## Cs₃IrF₆(0 1 0) surface (C2/m, no. 12), film 6.4 angstroms in thickness
HSEsol+SOC results
conduction band minimum below the vacuum level: 1.1 eV

## Y₅NiAu₄(1 1 0) surface (P4/mmm, no. 123), film 9.9 angstroms in thickness
HISS results
remark: doubtful: it includes the strain energy of another functional's geometry
surface energy γ: 1.0 J m-2